Calculated properties

## niobium (Nb) (#229), Cu solute substituting for Nb at the edge dislocation with Burgers vector 1/2⟨111⟩, dislocation with b = 1/2⟨111⟩ lying along ⟨112⟩ in the (110) slip plane, defect–image distance 8.0 Å along the line
GGA-PBEsol results
nearest-neighbor distance of Cu at the dislocation core: 2.53 Å
Löwdin charge on Cu at the dislocation core: 0.64 e
distance r from the core center, most stable site: 0.9 Å
excess Voronoi volume of the lowest-energy site, evaluated in the undecorated dislocation core: -3.1 %

## gallium arsenide (GaAs) (#216), Cu_i at the core of the undissociated screw dislocation, Burgers vector 1/2⟨110⟩, line along ⟨110⟩, core structure: glide set, reconstructed with a double period, one defect per 16.0 Å of line
r²SCAN results
d_min(Cu–X) in bulk, X = any neighboring atom, charge state +1: 2.50 Å
Löwdin partial charge of Cu in the bulk for the +1 charge state: 0.84 e

## germanium (Ge) (#227), interstitial copper atom at a 90° Shockley partial dislocation, Burgers vector 1/6⟨112⟩, line along ⟨110⟩, glide plane (111), core structure: glide set, with the single-period reconstruction, one defect per 16.1 Å of line
r²SCAN results
nearest-neighbor distance of Cu at the dislocation core, charge state -1: 2.28 Å
q_Löwdin(Cu) at the dislocation core, defect charge q = -1: 0.78 e
distance of the lowest-energy site from the dislocation core centre, charge state -1: 0.9 Å
excess Voronoi volume of its most stable site in the clean dislocation core, for charge state -1: 1.3 %

## gallium nitride (GaN) (#186), Cu interstitial at the c-type screw TD, [0001] Burgers vector, [0001] line, energetically preferred core among those found, defect–defect distance along the line 10.4 Å
r²SCAN results
d_min(Cu–X) in bulk, X = any neighboring atom, charge state +1: 1.99 Å
Löwdin partial charge of Cu in the bulk for the +1 charge state: 0.98 e

## aluminum arsenide (AlAs) (#216), Cu_Al at the As core of the 30° Shockley partial dislocation, Burgers vector 1/6⟨112⟩, line along ⟨110⟩, glide plane (111), core structure: glide set, with its core atoms paired along the line, one defect per 16.1 Å of line
r²SCAN results
d_min(Cu–X) in bulk, X = any neighboring atom, charge state -1: 2.40 Å
Löwdin partial charge of Cu in the bulk for the -1 charge state: 0.82 e
Hirshfeld moment on the Cu atom in the bulk crystal (q = -1): 0.30 μ_B